Relaxed structures from a DFT study of In on P's site in InP (F-43m)

They can include metastable forms and reference structures, such as a clean host or a free molecule. Learned potentials proposed many of the starting structures, and made any amorphous part.

A periodic cell (In109P107, charge +3, net moment 1 μB), relaxed in HSE06:
216
Lattice="0 0 17.7201 0 17.7203 0 -17.7203 0 0" pbc="T T T"
In -8.873 2.966 -0.002
In -2.984 3.023 0.046
In -17.717 5.93 -0.001
In -5.913 5.918 0
In -14.686 14.76 0.012
In -2.172 17.042 0.681
P -16.221 13.265 1.429
P -10.334 1.484 1.479
P -4.501 1.515 1.472
P -16.161 1.552 1.546
P -13.251 4.466 1.5
P -7.409 4.457 1.466
P -1.479 4.463 1.486
P -16.237 7.385 1.479
P -10.334 7.399 1.478
P -4.436 7.386 1.477
P -13.28 10.326 1.465
P -7.388 10.33 1.482
P -1.476 10.31 1.474
P -10.335 13.282 1.477
P -4.445 13.271 1.481
P -13.249 16.243 1.478
P -7.413 16.24 1.48
In -2.955 11.77 2.931
In -5.927 14.782 2.938
In -8.877 0.007 2.965
In -11.795 2.96 2.966
In -5.985 3.019 2.994
In -0.012 3.025 2.97
In -14.756 5.927 2.964
In -8.874 5.927 2.964
In -2.969 5.932 2.971
In -17.713 8.846 2.963
In -11.805 8.865 2.962
In -5.911 8.858 2.958
In -14.73 11.773 2.962
In -8.855 11.814 2.956
In -11.789 14.752 2.968
In -14.686 17.708 2.961
In -3.117 0.272 3.234
In -17.415 14.461 3.26
P -13.275 1.486 4.446
P -7.398 1.477 4.442
P -16.227 4.447 4.44
P -10.333 4.439 4.44
P -4.437 4.442 4.438
P -13.283 7.394 4.437
P -7.386 7.391 4.434
P -1.475 7.386 4.438
P -16.244 10.337 4.431
P -10.332 10.345 4.43
P -4.43 10.337 4.431
P -13.293 13.292 4.429
P -7.371 13.297 4.423
P -10.335 16.243 4.438
P -4.445 16.239 4.449
P -1.431 1.571 4.522
P -1.519 13.264 4.457
P -16.221 16.292 4.456
In -11.798 0.003 5.919
In -5.934 0.017 5.94
In -14.759 2.962 5.917
In -8.869 2.966 5.925
In -17.713 5.921 5.917
In -11.812 5.914 5.916
In -5.92 5.921 5.919
In -14.758 8.861 5.915
In -8.863 8.866 5.911
In -2.958 8.856 5.911
In -17.713 11.772 5.949
In -11.808 11.81 5.91
In -5.907 11.814 5.906
In -14.73 14.759 5.947
In -8.855 14.764 5.906
In -0.006 0.009 5.971
In -2.977 3.025 5.979
In -2.955 14.789 5.951
P -16.231 1.487 7.396
P -10.337 1.482 7.394
P -4.434 1.484 7.394
P -13.288 4.435 7.388
P -7.385 4.436 7.389
P -1.462 4.463 7.414
P -16.236 7.388 7.388
P -10.335 7.388 7.385
P -4.432 7.387 7.387
P -13.285 10.338 7.382
P -7.381 10.342 7.379
P -1.486 10.32 7.4
P -16.244 13.29 7.384
P -10.332 13.29 7.376
P -4.43 13.289 7.383
P -7.388 16.238 7.39
P -1.475 16.247 7.411
P -13.28 16.255 7.395
In -14.76 0.004 8.871
In -8.858 0.006 8.862
In -2.964 0.011 8.874
In -17.716 2.962 8.869
In -11.815 2.961 8.867
In -5.917 2.964 8.869
In -14.763 5.91 8.865
In -8.864 5.912 8.864
In -2.961 5.923 8.876
In -17.713 8.849 8.872
In -11.812 8.859 8.861
In -5.914 8.862 8.858
In -14.758 11.805 8.859
In -8.863 11.809 8.854
In -2.958 11.809 8.864
In -17.713 14.757 8.874
In -11.805 14.759 8.856
In -5.911 14.762 8.862
P -13.291 1.48 10.343
P -7.385 1.481 10.339
P -1.476 1.481 10.336
P -16.241 4.43 10.343
P -10.338 4.433 10.338
P -4.432 4.433 10.34
P -13.288 7.383 10.337
P -7.384 7.385 10.335
P -1.471 7.374 10.347
P -16.236 10.332 10.333
P -10.335 10.335 10.332
P -4.432 10.333 10.333
P -13.283 13.284 10.326
P -7.387 13.286 10.329
P -1.475 13.282 10.334
P -16.237 16.242 10.335
P -10.335 16.242 10.321
P -4.436 16.243 10.334
In -17.717 0.001 11.79
In -11.792 0.008 11.792
In -5.913 0 11.802
In -14.763 2.961 11.813
In -8.861 2.961 11.81
In -2.961 2.95 11.802
In -17.714 5.9 11.82
In -11.813 5.909 11.811
In -5.913 5.909 11.811
In -2.961 8.845 11.798
In -14.763 8.855 11.81
In -8.864 8.856 11.808
In -17.713 11.803 11.799
In -11.812 11.804 11.806
In -5.92 11.801 11.799
In -2.969 14.749 11.788
In -14.756 14.757 11.793
In -8.874 14.756 11.792
P -16.246 1.459 13.296
P -10.337 1.482 13.284
P -4.438 1.482 13.288
P -13.292 4.429 13.291
P -7.384 4.433 13.288
P -1.495 4.419 13.301
P -16.241 7.377 13.29
P -10.338 7.382 13.287
P -4.431 7.38 13.287
P -13.289 10.332 13.286
P -7.385 10.331 13.284
P -1.462 10.307 13.258
P -16.228 13.28 13.273
P -10.334 13.28 13.281
P -4.437 13.282 13.278
P -13.251 16.22 13.255
P -1.479 16.235 13.257
P -7.41 16.254 13.262
In -14.68 0.005 14.695
In -17.688 2.988 14.732
In -2.977 11.742 14.696
In -5.986 14.726 14.699
In -0.013 14.751 14.695
In -2.984 17.674 14.697
In -8.873 0.002 14.754
In -11.803 2.964 14.756
In -5.918 2.959 14.761
In -14.763 5.907 14.759
In -8.861 5.91 14.76
In -2.961 5.918 14.77
In -17.716 8.851 14.758
In -11.815 8.853 14.759
In -5.917 8.851 14.756
In -14.759 11.804 14.758
In -8.869 11.795 14.754
In -11.795 14.754 14.76
P -1.432 13.199 16.15
P -13.28 1.479 16.241
P -7.403 1.49 16.23
P -10.337 4.436 16.238
P -4.438 4.432 16.238
P -13.291 7.377 16.24
P -7.385 7.382 16.239
P -1.476 7.384 16.239
P -16.232 10.324 16.233
P -10.337 10.326 16.238
P -4.434 10.327 16.236
P -13.275 13.275 16.234
P -7.398 13.278 16.243
P -16.161 16.175 16.169
P -10.334 16.241 16.236
P -4.503 16.247 16.203
P -1.529 1.402 16.318
P -16.246 4.424 16.261
In -17.194 0.339 17.382
In -3.118 14.49 17.449
In -11.786 0.01 17.71
In -5.992 0.001 17.718
In -14.679 3.025 17.715
In -11.792 5.928 17.712
In -14.76 8.85 17.716
In -2.964 8.846 17.709
In -8.858 8.858 17.714
In -11.798 11.802 17.717
In -5.934 11.78 17.703
In -0.007 11.75 17.711
In -8.877 14.755 17.713

A periodic cell (In109P107, charge +4), relaxed in HSE06:
216
Lattice="0 0 17.7201 0 17.7203 0 -17.7203 0 0" pbc="T T T"
In -6.05 0 0
In -2.953 3.097 0.001
In -17.718 11.747 0.012
In -14.7 14.765 0.012
In -2.554 17.321 0.399
P -4.442 1.489 1.437
P -16.213 13.26 1.439
P -16.19 1.53 1.53
P -10.343 1.484 1.477
P -7.4 4.447 1.456
P -13.269 4.453 1.492
P -1.466 4.481 1.487
P -16.233 7.388 1.479
P -10.337 7.384 1.477
P -4.438 7.39 1.477
P -13.275 10.322 1.467
P -7.406 10.316 1.492
P -1.476 10.304 1.478
P -4.483 13.237 1.529
P -10.341 13.28 1.479
P -13.257 16.243 1.478
P -7.435 16.233 1.487
In -8.898 0.012 2.968
In -11.807 2.962 2.963
In -5.996 3.043 3.017
In -0.002 3.022 2.952
In -14.759 5.92 2.961
In -8.873 5.92 2.964
In -2.965 5.945 2.969
In -17.706 8.844 2.967
In -11.806 8.853 2.963
In -5.915 8.854 2.963
In -2.941 11.747 2.956
In -14.721 11.767 2.968
In -8.873 11.806 2.961
In -11.798 14.753 2.967
In -5.975 14.769 2.951
In -14.7 17.708 2.956
In -17.405 14.452 3.269
In -3.248 0.295 3.355
P -13.283 1.483 4.439
P -7.391 1.466 4.435
P -16.235 4.44 4.438
P -10.336 4.433 4.434
P -4.419 4.437 4.435
P -13.287 7.385 4.435
P -7.386 7.383 4.434
P -1.474 7.388 4.44
P -16.241 10.334 4.433
P -10.339 10.334 4.435
P -4.437 10.33 4.439
P -13.288 13.287 4.433
P -7.393 13.282 4.438
P -10.341 16.241 4.44
P -1.424 1.529 4.483
P -1.515 13.26 4.461
P -4.483 16.191 4.483
P -16.213 16.282 4.461
In -11.807 0.004 5.916
In -14.76 2.96 5.914
In -8.871 2.966 5.92
In -17.712 5.92 5.915
In -11.812 5.911 5.914
In -5.919 5.918 5.92
In -14.757 8.856 5.917
In -8.864 8.859 5.914
In -2.957 8.854 5.916
In -11.81 11.804 5.917
In -5.913 11.807 5.914
In -8.873 14.759 5.915
In -5.96 0.011 5.971
In -2.964 3.006 5.971
In -17.706 11.767 5.953
In -14.721 14.752 5.953
In -2.941 14.765 5.974
In -17.718 17.708 5.974
P -16.235 1.483 7.391
P -10.338 1.48 7.386
P -4.433 1.48 7.389
P -13.29 4.432 7.384
P -7.386 4.433 7.384
P -1.461 4.453 7.404
P -16.238 7.385 7.387
P -10.337 7.384 7.385
P -4.433 7.384 7.386
P -13.288 10.335 7.386
P -7.385 10.337 7.384
P -1.486 10.322 7.398
P -16.241 13.287 7.386
P -10.339 13.285 7.387
P -4.437 13.281 7.391
P -7.406 16.229 7.404
P -1.476 16.243 7.416
P -13.275 16.253 7.398
In -14.758 0.004 8.866
In -8.873 0.007 8.868
In -2.963 0.01 8.875
In -17.711 2.962 8.866
In -11.813 2.962 8.86
In -5.919 2.965 8.865
In -14.76 5.911 8.861
In -8.865 5.912 8.862
In -2.96 5.92 8.869
In -17.711 8.853 8.867
In -11.811 8.858 8.862
In -5.915 8.86 8.86
In -14.757 11.804 8.864
In -8.864 11.806 8.861
In -2.957 11.804 8.866
In -17.706 14.753 8.876
In -11.806 14.758 8.867
In -5.915 14.757 8.866
P -13.288 1.48 10.336
P -7.391 1.484 10.332
P -1.476 1.484 10.33
P -16.239 4.433 10.338
P -10.339 4.434 10.334
P -4.437 4.438 10.332
P -13.289 7.384 10.336
P -7.387 7.386 10.334
P -1.476 7.384 10.336
P -16.238 10.334 10.335
P -10.337 10.335 10.336
P -4.433 10.334 10.336
P -13.287 13.285 10.335
P -7.386 13.286 10.338
P -1.474 13.28 10.332
P -16.233 16.241 10.332
P -10.337 16.243 10.336
P -4.438 16.243 10.33
In -17.705 0.011 11.775
In -11.805 0.007 11.8
In -5.918 0.003 11.785
In -14.754 2.966 11.803
In -8.867 2.962 11.807
In -2.956 2.965 11.785
In -17.709 5.919 11.801
In -11.812 5.912 11.808
In -5.915 5.914 11.807
In -14.76 8.859 11.809
In -8.865 8.858 11.808
In -2.96 8.852 11.8
In -17.712 11.806 11.8
In -11.812 11.806 11.809
In -5.919 11.8 11.803
In -14.759 14.759 11.8
In -8.873 14.756 11.801
In -2.965 14.752 11.775
P -1.466 16.233 13.239
P -16.239 1.466 13.283
P -10.341 1.484 13.282
P -4.453 1.5 13.265
P -13.289 4.433 13.288
P -7.391 4.438 13.282
P -1.498 4.446 13.274
P -16.239 7.383 13.287
P -10.339 7.386 13.286
P -4.437 7.388 13.282
P -13.29 10.337 13.288
P -7.386 10.336 13.287
P -1.461 10.316 13.267
P -16.235 13.282 13.28
P -10.336 13.286 13.287
P -4.419 13.285 13.283
P -13.269 16.229 13.267
P -7.4 16.265 13.274
In -2.953 -0.001 14.623
In -14.702 0.01 14.714
In -17.656 3.043 14.678
In -5.924 2.971 14.75
In -2.964 11.749 14.714
In -5.996 14.703 14.678
In -0.002 14.769 14.699
In -8.888 0.003 14.755
In -11.809 2.965 14.755
In -14.754 5.918 14.754
In -8.867 5.914 14.758
In -2.956 5.935 14.755
In -17.711 8.854 14.758
In -11.813 8.86 14.758
In -5.919 8.855 14.755
In -14.76 11.807 14.761
In -8.871 11.8 14.754
In -11.807 14.757 14.758
P -13.284 1.48 16.24
P -7.408 1.5 16.22
P -1.516 1.488 16.232
P -10.341 4.438 16.236
P -4.453 4.455 16.22
P -13.288 7.384 16.24
P -7.391 7.388 16.236
P -1.476 7.39 16.236
P -16.235 10.33 16.237
P -10.338 10.334 16.24
P -4.433 10.331 16.24
P -1.424 13.237 16.191
P -13.283 13.281 16.237
P -16.19 16.191 16.191
P -10.343 16.243 16.236
P -4.442 16.283 16.232
P -16.238 4.437 16.254
P -7.391 13.285 16.254
In -17.317 0.295 17.425
In -3.248 14.365 17.426
In -11.799 0.01 17.71
In -14.702 3.006 17.71
In -8.888 2.965 17.717
In -17.705 5.945 17.709
In -11.805 5.92 17.713
In -5.918 5.935 17.717
In -2.963 8.846 17.71
In -14.758 8.854 17.716
In -8.873 8.852 17.713
In -5.959 11.749 17.71
In -11.807 11.804 17.716
In -8.898 14.752 17.709

A periodic cell (In109P107, charge +3, net moment 1 μB), relaxed in HSE06:
216
Lattice="0 0 17.7201 0 17.7203 0 -17.7203 0 0" pbc="T T T"
In -5.978 0.036 0.044
In -17.714 11.739 0.011
In -2.275 16.945 0.678
P -16.219 13.273 1.427
P -16.226 1.497 1.48
P -10.341 1.488 1.475
P -4.471 1.554 1.471
P -13.285 4.441 1.48
P -7.413 4.462 1.465
P -1.474 4.465 1.479
P -16.237 7.387 1.476
P -10.353 7.387 1.476
P -4.439 7.386 1.477
P -13.28 10.332 1.463
P -7.42 10.304 1.499
P -1.477 10.301 1.476
P -4.506 13.213 1.544
P -10.34 13.289 1.477
P -13.265 16.248 1.472
P -7.418 16.252 1.484
In -14.724 0.007 2.929
In -0.017 2.979 2.936
In -8.887 0.021 2.97
In -11.813 2.964 2.956
In -5.975 3.038 2.993
In -14.769 5.907 2.955
In -8.882 5.926 2.962
In -2.962 5.929 2.963
In -17.707 8.841 2.967
In -5.915 8.847 2.965
In -11.819 8.857 2.96
In -2.943 11.739 2.959
In -14.728 11.782 2.96
In -8.882 11.808 2.962
In -11.801 14.765 2.961
In -5.98 14.785 2.968
In -3.227 0.169 3.231
In -17.415 14.467 3.258
P -13.292 1.482 4.429
P -7.397 1.489 4.436
P -1.474 1.496 4.447
P -16.252 4.423 4.422
P -10.346 4.439 4.433
P -4.432 4.45 4.44
P -13.3 7.384 4.429
P -7.394 7.386 4.438
P -1.478 7.387 4.437
P -16.246 10.345 4.427
P -10.349 10.335 4.435
P -4.441 10.327 4.444
P -13.291 13.296 4.429
P -7.402 13.28 4.439
P -10.341 16.247 4.437
P -1.526 13.274 4.454
P -4.526 16.204 4.52
P -16.218 16.291 4.455
In -11.811 0.01 5.909
In -0.024 0.007 5.949
In -14.769 2.959 5.904
In -8.876 2.972 5.917
In -2.972 2.987 5.939
In -11.821 5.915 5.91
In -5.921 5.921 5.923
In 0.002 5.907 5.905
In -14.765 8.861 5.908
In -8.869 8.864 5.914
In -2.958 8.851 5.917
In -17.713 11.782 5.945
In -11.816 11.811 5.914
In -5.917 11.811 5.915
In -14.726 14.765 5.947
In -8.876 14.766 5.915
In -5.979 0.029 5.977
In -2.964 14.779 5.969
P -16.244 1.482 7.382
P -10.342 1.484 7.386
P -4.439 1.486 7.392
P -13.297 4.433 7.377
P -7.39 4.437 7.388
P -1.473 4.44 7.389
P -16.245 7.384 7.374
P -10.343 7.387 7.384
P -4.436 7.389 7.393
P -13.293 10.337 7.38
P -7.389 10.341 7.387
P -1.49 10.332 7.393
P -16.245 13.297 7.382
P -10.343 13.288 7.386
P -4.442 13.284 7.395
P -7.418 16.235 7.412
P -1.481 16.248 7.409
P -13.275 16.258 7.398
In -14.764 0.01 8.862
In -8.877 0.013 8.874
In -2.965 0.016 8.873
In -17.717 2.964 8.86
In -11.817 2.967 8.856
In -5.919 2.969 8.868
In -14.764 5.915 8.853
In -8.867 5.916 8.862
In -2.961 5.91 8.861
In -17.713 8.857 8.854
In -11.814 8.864 8.859
In -5.916 8.867 8.865
In -14.76 11.811 8.857
In -8.865 11.815 8.864
In -2.959 11.812 8.869
In -17.712 14.765 8.872
In -11.804 14.766 8.87
In -5.917 14.769 8.867
P -13.288 1.484 10.331
P -7.388 1.484 10.339
P -1.478 1.488 10.332
P -16.241 4.439 10.327
P -10.34 4.436 10.334
P -4.436 4.437 10.337
P -13.29 7.387 10.331
P -7.388 7.39 10.337
P -1.477 7.387 10.32
P -16.239 10.335 10.325
P -10.338 10.34 10.335
P -4.435 10.343 10.342
P -13.287 13.288 10.331
P -7.385 13.293 10.342
P -1.476 13.289 10.334
P -16.237 16.247 10.332
P -10.329 16.244 10.345
P -4.436 16.248 10.334
In -17.704 0.021 11.786
In -11.799 0.013 11.796
In -5.905 0.013 11.8
In -14.756 2.972 11.797
In -8.864 2.965 11.809
In -2.955 2.965 11.8
In -17.711 5.926 11.791
In -11.811 5.916 11.806
In -5.915 5.913 11.809
In -2.963 8.844 11.791
In -14.759 8.864 11.804
In -8.864 8.865 11.81
In -17.712 11.808 11.791
In -11.81 11.815 11.809
In -5.916 11.815 11.812
In -14.758 14.766 11.797
In -8.855 14.766 11.818
In -2.956 14.769 11.788
P -16.237 1.489 13.276
P -10.335 1.484 13.285
P -4.437 1.49 13.287
P -13.286 4.437 13.283
P -7.387 4.437 13.286
P -1.488 4.462 13.261
P -16.235 7.386 13.279
P -10.337 7.39 13.285
P -4.437 7.39 13.282
P -13.287 10.341 13.284
P -7.384 10.344 13.29
P -1.454 10.304 13.253
P -16.235 13.28 13.272
P -10.332 13.293 13.289
P -4.413 13.298 13.294
P -13.262 16.235 13.256
P -7.374 16.268 13.299
P -1.469 16.252 13.255
In -14.697 0.029 14.694
In -2.909 0.036 14.695
In -17.681 3.038 14.698
In -2.96 11.732 14.694
In -5.943 14.74 14.73
In -17.706 14.785 14.694
In -8.873 0.013 14.768
In -11.806 2.969 14.754
In -5.914 2.97 14.759
In -14.75 5.921 14.753
In -8.865 5.913 14.758
In -2.956 5.925 14.753
In -17.709 8.847 14.758
In -11.808 8.867 14.758
In -5.919 8.855 14.754
In -14.758 11.811 14.756
In -8.862 11.815 14.757
In -11.806 14.769 14.756
P -16.154 16.204 16.148
P -13.282 1.486 16.234
P -7.387 1.49 16.236
P -1.482 1.554 16.202
P -10.336 4.437 16.237
P -16.233 4.45 16.241
P -4.445 4.455 16.228
P -13.281 7.389 16.237
P -7.391 7.39 16.237
P -1.476 7.386 16.234
P -16.23 10.327 16.232
P -10.332 10.343 16.239
P -4.433 10.332 16.24
P -1.409 13.214 16.168
P -13.279 13.284 16.232
P -10.339 16.248 16.237
P -7.379 13.298 16.26
P -4.357 16.301 16.316
In -17.443 0.17 17.447
In -3.293 14.247 17.381
In -11.801 0.016 17.708
In -14.735 2.987 17.701
In -8.873 2.965 17.718
In -2.957 3.044 17.716
In -17.71 5.929 17.711
In -11.813 5.91 17.712
In -5.921 5.925 17.717
In -8.883 8.844 17.711
In -2.965 8.838 17.708
In -14.757 8.851 17.715
In -5.98 11.732 17.713
In -11.804 11.812 17.714
In -14.705 14.779 17.709
In -8.885 14.769 17.717

A periodic cell (In109P107, charge +1, net moment 3 μB), relaxed in HSE06:
216
Lattice="0 0 17.7201 0 17.7203 0 -17.7203 0 0" pbc="T T T"
In -5.914 0.005 0.004
In -8.855 2.956 0.003
In -2.992 2.993 0.01
In -11.81 5.913 0.003
In -5.915 5.915 0.005
In -0.004 5.914 0.004
In -14.762 8.853 0.005
In -8.852 8.852 0.005
In -2.956 8.855 0.003
In -11.775 11.775 0.011
In -5.912 11.811 0.003
In -8.853 14.762 0.005
In -0.172 0.172 0.173
In -14.591 14.592 0.175
P -16.229 1.523 1.522
P -10.333 1.48 1.48
P -4.437 1.481 1.48
P -13.287 4.435 1.48
P -7.384 4.433 1.48
P -1.481 4.437 1.48
P -16.243 7.384 1.479
P -10.334 7.383 1.48
P -4.433 7.384 1.48
P -13.286 10.331 1.48
P -7.383 10.334 1.48
P -1.479 10.333 1.48
P -16.258 13.245 1.521
P -10.33 13.286 1.48
P -4.434 13.287 1.48
P -7.383 16.244 1.479
P -1.522 16.23 1.522
P -13.245 16.258 1.521
In -8.855 0.003 2.956
In -2.992 0.012 2.992
In -11.811 2.956 2.955
In -5.912 2.96 2.959
In -0.012 2.993 2.992
In -14.763 5.913 2.956
In -8.86 5.908 2.957
In -2.96 5.913 2.959
In -11.807 8.855 2.959
In -5.907 8.86 2.957
In -0.003 8.855 2.956
In -14.756 11.775 2.992
In -8.855 11.808 2.959
In -2.955 11.812 2.955
In -17.718 14.77 2.977
In -11.775 14.756 2.992
In -5.912 14.764 2.956
In -14.77 17.718 2.977
P -13.287 1.48 4.434
P -7.384 1.48 4.432
P -1.481 1.481 4.437
P -16.235 4.449 4.448
P -10.336 4.431 4.43
P -4.432 4.433 4.432
P -13.287 7.384 4.432
P -7.383 7.384 4.431
P -1.48 7.384 4.432
P -16.251 10.319 4.448
P -10.335 10.335 4.432
P -4.43 10.337 4.43
P -13.286 13.286 4.436
P -7.383 13.287 4.432
P -1.479 13.287 4.434
P -16.243 16.244 4.443
P -4.448 16.236 4.448
P -10.318 16.251 4.448
In -11.81 0.003 5.912
In -5.915 0.006 5.915
In -0.005 0.005 5.914
In -14.763 2.956 5.912
In -8.859 2.958 5.907
In -2.96 2.96 5.912
In -11.809 5.908 5.907
In -5.908 5.909 5.908
In -0.005 5.915 5.915
In -14.762 8.853 5.914
In -8.858 8.859 5.908
In -2.957 8.86 5.907
In -11.807 11.808 5.911
In -5.907 11.81 5.907
In -0.003 11.811 5.911
In -14.762 14.762 5.914
In -8.852 14.762 5.914
In -2.956 14.764 5.912
P -16.243 1.48 7.383
P -10.334 1.48 7.383
P -4.433 1.48 7.383
P -13.287 4.433 7.383
P -7.383 4.432 7.383
P -1.48 4.433 7.384
P -16.243 7.384 7.383
P -10.335 7.384 7.383
P -4.431 7.384 7.383
P -13.287 10.334 7.383
P -7.383 10.336 7.383
P -1.48 10.334 7.383
P -16.243 13.288 7.383
P -10.334 13.287 7.383
P -4.433 13.287 7.382
P -13.287 16.244 7.383
P -7.383 16.243 7.383
P -1.479 16.244 7.383
In -14.762 0.005 8.852
In -8.851 0.006 8.851
In -2.956 0.004 8.855
In -11.807 2.96 8.854
In -5.907 2.958 8.859
In -0.003 2.957 8.855
In -14.762 5.915 8.851
In -8.858 5.909 8.858
In -2.957 5.908 8.859
In -11.809 8.86 8.859
In -5.908 8.859 8.858
In -0.005 8.852 8.851
In -14.763 11.811 8.854
In -8.86 11.81 8.859
In -2.96 11.808 8.854
In -11.81 14.764 8.854
In -5.915 14.762 8.851
In -0.004 14.762 8.852
P -13.286 1.481 10.33
P -7.383 1.48 10.334
P -1.48 1.48 10.333
P -16.251 4.449 10.318
P -10.335 4.433 10.334
P -4.43 4.431 10.336
P -13.287 7.384 10.333
P -7.383 7.384 10.335
P -1.48 7.383 10.334
P -16.235 10.319 10.318
P -10.336 10.337 10.336
P -4.432 10.335 10.334
P -13.287 13.287 10.332
P -7.384 13.287 10.333
P -1.481 13.286 10.329
P -16.244 16.244 10.324
P -10.318 16.236 10.318
P -4.448 16.252 10.318
In -11.774 0.012 11.774
In -5.912 0.004 11.81
In -14.756 2.993 11.774
In -8.855 2.96 11.807
In -2.955 2.956 11.811
In -11.807 5.912 11.807
In -5.907 5.908 11.809
In -0.003 5.912 11.81
In -14.763 8.855 11.81
In -8.859 8.86 11.809
In -2.96 8.855 11.806
In -11.811 11.812 11.811
In -5.912 11.808 11.807
In -0.012 11.775 11.774
In -14.769 14.77 11.789
In -8.855 14.764 11.81
In -2.992 14.757 11.774
In -17.718 17.718 11.79
P -16.256 1.522 13.245
P -16.229 13.245 13.244
P -13.244 16.23 13.244
P -1.521 16.257 13.245
P -10.33 1.481 13.285
P -4.434 1.48 13.287
P -13.286 4.437 13.285
P -7.383 4.433 13.286
P -1.48 4.434 13.287
P -16.243 7.384 13.287
P -10.334 7.384 13.286
P -4.433 7.383 13.286
P -13.287 10.333 13.287
P -7.384 10.334 13.286
P -1.481 10.33 13.286
P -10.332 13.287 13.287
P -4.437 13.286 13.285
P -7.383 16.244 13.287
In -14.593 0.173 14.594
In -0.172 14.593 14.595
In -8.852 0.005 14.762
In -17.718 2.976 14.769
In -11.774 2.993 14.755
In -5.912 2.957 14.763
In -14.762 5.914 14.762
In -8.851 5.915 14.761
In -2.956 5.912 14.763
In -11.81 8.855 14.763
In -5.915 8.852 14.761
In -0.005 8.853 14.762
In -14.77 11.79 14.769
In -8.855 11.811 14.763
In -2.992 11.775 14.755
In -11.789 14.77 14.769
In -5.914 14.762 14.762
In -2.976 17.718 14.769
P -7.383 1.48 16.243
P -1.521 1.521 16.23
P -16.244 4.443 16.243
P -4.448 4.449 16.235
P -13.287 7.384 16.243
P -7.383 7.384 16.243
P -1.479 7.384 16.243
P -16.243 10.324 16.243
P -10.318 10.319 16.236
P -13.245 13.245 16.228
P -7.383 13.288 16.243
In -16.245 16.246 16.241
P -10.324 16.244 16.243
P -4.443 16.244 16.243
P -13.244 1.523 16.257
P -10.318 4.449 16.251
P -4.448 10.319 16.251
P -1.522 13.245 16.257
In -14.769 2.978 17.717
In -17.718 11.79 17.717
In -2.977 14.77 17.717
In -11.789 17.718 17.717
